Q: What does DFT-PBE give for ScBi2BO6 (space group No. 146)?
A: The enthalpy of formation is -2.02 eV atom⁻¹.

Q: What does r²SCAN+rVV10 give for In4B2P3Sb3 (space group P3m1) (remark: doubtful: it includes the strain energy of another functional's geometry)?
A: The enthalpy of formation is 0.03 eV atom⁻¹.

Task: estimate the DFT-PBEsol result for Ag5FBr4 (space group No. 139).
Answer: enthalpy of formation -0.44 eV atom⁻¹

Task: estimate the DFT-PBE result for TiNbAl2 (space group No. 166).
Answer: enthalpy of formation -0.15 eV atom⁻¹

Task: estimate the DFT-PBE result for Pt2Pd2GeSi (space group Cm) (remark: doubtful: it includes the strain energy of another functional's geometry).
Answer: enthalpy of formation -0.49 eV atom⁻¹

Task: estimate the DFT (LDA) result for SnGe2S3 (space group No. 8) (remark: doubtful: it includes the strain energy of another functional's geometry).
Answer: enthalpy of formation -0.36 eV atom⁻¹

Q: What does DFT-PBEsol give for CdZn4Se3Te2 (space group No. 160)?
A: The enthalpy of formation is -0.50 eV atom⁻¹.

Q: What does DFT (LDA) give for CuS2 (space group No. 194) (remark: doubtful: it includes the strain energy of another functional's geometry)?
A: The enthalpy of formation is -0.01 eV atom⁻¹.

Task: estimate the DFT-PBE result for HfCoSn (space group No. 190).
Answer: enthalpy of formation -0.43 eV atom⁻¹

Q: What does AM05 give for CoNi3Sn4 (space group No. 146) (remark: doubtful: it includes the strain energy of another functional's geometry)?
A: The enthalpy of formation is -0.10 eV atom⁻¹.

Q: What does DFT-PBEsol give for Y2ScBiO6 (space group No. 146)?
A: The enthalpy of formation is -3.03 eV atom⁻¹.

Q: What does DFT-PBE give for NdCoPb4 (space group No. 63)?
A: The enthalpy of formation is -0.05 eV atom⁻¹.

Q: What does MACE-MPA-0 (machine-learned potential) give for Ba2LaTaO6 (space group Pmm2)?
A: The enthalpy of formation is -3.15 eV atom⁻¹.

Task: estimate the DFT (LDA) result for HgZn6O7 (space group C2/m).
Answer: enthalpy of formation -1.66 eV atom⁻¹

Q: What does SevenNet-0 (machine-learned potential) give for Al2PSb (space group No. 115)?
A: The enthalpy of formation is -0.35 eV atom⁻¹.

Task: estimate the PET-OMAD-S (machine-learned potential) result for Al8P7As (space group No. 160).
Answer: enthalpy of formation -0.55 eV atom⁻¹